First-principles data

Calculations on bis(ethylcyclopentadienyl)ruthenium adsorbed on a full inhibitor layer of butanethiol (bound by BuSH → C4H9* + S* + ½ H2; 2.7 per nm²), less one molecule per cell, on W (110), bare (cell footprint 1.48 nm²) with r2SCAN+rVV10 yield a minimum C(molecule)–W(surface) distance of 2.28 Å, a minimum Ru(molecule)–W(surface) distance of 2.48 Å, an elevation of the precursor's Ru above the highest non-hydrogen atom of the undisturbed layer of -2.6 Å and a Q_Bader(adsorbate) of -1.30 e.